DFT results

- BaAg₂SiSe₄ (I4̄2m): r²SCAN+rVV10 calculated density 5.63 g/cm³ [measured: density = 5.631 g/cm³ (tetragonal, calculated from X-ray cell)]